{"compound": "ZrS", "space_group": "P4/nmm", "system": "+1.5% biaxial strain in the (110) plane", "measured": "unstrained ZrS (NaCl type, Fm-3m): band gap 0 eV (a metal, no gap)", "method": "HSE06", "calculated energy band gap [eV]": 0.00}
{"compound": "BaInVF6", "space_group": "P312", "method": "PBEsol", "calculated energy band gap [eV]": 0.00}
{"compound": "Na2SiN2", "space_group": "C2/m", "system": "on the lattice of Na2CN2", "method": "MGGAC", "calculated energy band gap [eV]": 2.07}
{"compound": "In2Si2S5O", "space_group": "Cm", "system": "in the Al2Si2S5O lattice", "method": "PBEsol+D3(BJ)", "calculated energy band gap [eV]": 1.21}